Simulation summary

rev-vdW-DF2 on r2SCAN+rVV10 geometries predicts that one CH4 molecule in a-SiCN:H with 39 at.% H (modeled as Si<sub>36</sub>N<sub>22</sub>C<sub>28</sub>H<sub>54</sub>) (at one cell's bottleneck, centred 2.11 Å from the nearest atom of the undisturbed glass, closest contact H to H 1.95 Å) (remark: not checked against measurements; the glass is a bond-switching model) has a permeation barrier (highest point on the lowest-barrier path through the glass, relative to the free gas) of 0.25 eV and a diffusion barrier (highest point on the lowest-barrier path through the glass, relative to the lowest-energy site) of 0.58 eV.